Simulation summary

O vacancy with added H near the amorphous HfO2/amorphous Al2O3 interface, 1.9 Å into the amorphous Al2O3 from interface 1 by TASK (remark: one site in one model; shallow levels aren't counted; the passivant doesn't stay bonded at the defect) -> stable charge state at the VBM of amorphous HfO2 3 e, stable charge state with the Fermi level at the conduction band minimum of a-HfO2 1 e